Computed values

At the vdW-DF-cx level, Pd2SiGe [P21] (-3% uniaxial strain along [010]) shows a density of states within about 0.2 eV of the Fermi energy of 0.295 states/eV per atom.
At the PBE+D3(BJ) level, tetragonal AuS2Sb [P4mm] ([110] axis strained uniaxially by +2.4%) shows a density of states within about 0.2 eV of the Fermi energy of 0.231 states/eV per atom, an avg. Fermi velocity vF of 10.46 10⁵ m/s and an axial stress under uniaxial loading (tensile positive) of 3.039 GPa.
According to CHGNet 0.3.0 (machine-learned potential), rhombohedral calcium cerium iron oxide CaCeFe2O6 [R32] has a volume per atom of 11.8 Å3/atom.
According to MACE-MPA-0 (machine-learned potential), hcp Pt [P63/mmc] (+4.5% biaxial strain in the (0001) plane, other dimensions held) (remark: without LO-TO splitting) has a highest Γ-point phonon frequency of 115 cm^-1.